compound	space group	case	method	remark	energy relative to the P6/mmm ordering with 20% unlike pairs [meV per atom]
NpAlGa	P6/mmm	P6/mmm order with 40% unlike pairs	HISS	doubtful: it includes the strain energy of another functional's geometry	39.02